Simulation summary

DFT (r2SCAN) run on TiTaWRh [P4mm] finished: Im ε_inter at ħω = 3 eV = 15, Im ε_inter at ħω = 5 eV = 15